Simulation summary

## Ba4S3O [C2/m]
r2SCAN results
cell volume per atom: 29.4 Å^3/atom

## GeMoCSn [P-4m2]
PBEsol results
cell volume per atom: 18.7 Å^3/atom